## trigonal ordered Zr₅Al₀.₅Ga₀.₅Sn₃ (P3̄1m)
WC results
remark: doubtful: it includes the strain energy of another functional's geometry
ΔE_mix vs. P63/mcm Zr₅AlSn₃ and P63/mcm Zr₅GaSn₃: 0.639 meV atom⁻¹